Q: What does r2SCAN+rVV10 give for BaIrCl6 (space group C2/c)?
A: The m_h* (⊥ ab plane) is 4.2 m0, the effective hole mass parallel to a is 11 m0 and the hole effective mass along the b axis is 13 m0.